Calculated properties

Pt substituted at the Pd position in non-crystalline Pd80Si20, mean over sites by RPBE on r2SCAN geometries (remark: not checked against measurements; a learned potential made the glass; sites were chosen for an easy hop of the host's atom) -> binding energy to a neighbouring Pd vacancy (positive if they attract) -0.04 eV, barrier to hop into a neighbouring Pd vacancy 0.35 eV